Simulation summary

- NaAlS2 (R3m, #160), cell parameters taken from AgAlS2: GGA-PBEsol computed smallest direct gap 2.971 eV
- BaSrZr2O6 (P4/mmm, #123): WC computed smallest direct gap 3.252 eV
- AsNO2F6 (C2/m, #12), at 1 GPa: rev-vdW-DF2 computed smallest direct gap 3.544 eV
- BaAt2 (P-3m1, #164): mBJ+SOC computed smallest direct gap 3.618 eV
- Ca2Al2S2Se3 (P-3m1, #164): DD-RSH-CAM computed smallest direct gap 2.636 eV
- Ba2SbBr (R-3m, #166), cell parameters taken from Ba2BiBr: HSE computed smallest direct gap 1.762 eV, shear modulus (Hill average) 10.88 GPa, Young's modulus (Hill average) 27.38 GPa, elastic constant C11 39.60 GPa, elastic constant C12 13.35 GPa, elastic constant C13 11.94 GPa
- Na2CuSbS4 (I-42m): HSE computed smallest direct gap 1.810 eV
- KLaSe2 (R-3m, #166): GGA-PBEsol computed smallest direct gap 2.503 eV